DFT results

We ran r²SCAN+rVV10 on Ac₂Ni₂Hg (space group No. 65) (along: 0 1 0) and found that its peak tensile stress σ_max of the ideal crystal is 7.9 GPa and its critical strain at the ideal tensile strength is 28 %.